Simulation summary

- PbPdTh [P-62m, No. 189]: r²SCAN crystal density 12.28 g/cm^3, E_compound − E_competing phases 154 meV/atom, E_coh per atom 4.95 eV/atom, density of states at the Fermi energy 0.51 per eV per atom
- Ta2Ti3N6 [C2/m, No. 12]: r²SCAN E_form -1.59 eV/atom
- Pb2CrOsO6 [P4/mmm]: r2SCAN linear response width of the magnon spectrum calculated by linear response 251 meV, Curie-Weiss temperature from linear response -675 K, magnon velocity from linear response 49.4 km/s
- In2Au2Ag [P-3m1, No. 164]: r²SCAN rigidity modulus 21 GPa, Young's modulus E 57 GPa